First-principles data

TASK on r2SCAN geometries run on cubic SrTiO3 (Pm-3m) with a 12.5% Y fraction on the Sr sublattice (2.1×10²¹ cm⁻³), regularly spaced neutral dopants, constrained to the pristine r2SCAN cell, no SO coupling (remark: the same calculation in HSE06 missed its lab check; forms that distort the whole host were lower) finished: calculated doped-minus-undoped band gap difference using the host-like band edges = 0.234 eV